Simulation summary

α-cristobalite SiO2(101) with 4.9 single silanols per nm², band of the bend of OH bonded to Hf and Si (one mode per cell) at the reacting site after the step O-HfCl3* + tBuOH → O-HfCl2(OtBu)* + HCl (earlier: HfCl4 binds at O-H and loses Cl as HCl), 1.6 nm² cell; r2SCAN+rVV10 (remark: such values missed their lab check in r2SCAN+rVV10; the product may have lower forms); harmonic vibrational frequency: 1068 cm⁻¹
β-Si<sub>3</sub>N<sub>4</sub>(0001) with surface densities of 6.0 nm⁻² for OH and 6.0 nm⁻² for NH, band of the N-H stretch of weakly hydrogen-bonded NH bonded to two Si (one mode per cell) at the reacting site after the step O-H* + HfCl4 → O-HfCl3* + HCl, in-plane cell area of 1.5 nm²; DFT-PBEsol (remark: such values missed their lab check in r2SCAN+rVV10; the product may have lower forms); harmonic vibrational frequency: 3369 cm⁻¹